Simulation summary

RPA@r²SCAN gives tetragonal MoGeP (P4/nmm) a formation energy of -0.09 eV/atom.